r²SCAN run on RuCuZn2 in P4/mmm finished: bulk modulus K = 174 GPa
r²SCAN run on hexagonal Laves phase PuOs2 finished: bulk modulus K = 220 GPa
r²SCAN run on TaPdPtCu in I-4m2 finished: bulk modulus K = 239 GPa
r2SCAN+U run on Ca2Mo3O8 in P-1 finished: bulk modulus K = 125 GPa
r²SCAN run on SrNiRuGe2 in I-4m2 finished: bulk modulus K = 82 GPa
r²SCAN run on Mn3Fe2Ge3 in P63/mcm finished: bulk modulus K = 113 GPa
r²SCAN run on LaCoSn in C2/m finished: bulk modulus K = 53 GPa
r²SCAN run on SrIrCuGa in R3m finished: bulk modulus K = 76 GPa